r2SCAN+D4 run on Zn₂CdHg₃S₃Te₃ in Cm (remark: doubtful: it includes the strain energy of another functional's geometry) finished: energy of mixing from CdHgSTe and ZnHgSTe in the R3m structure = -0.461 meV/atom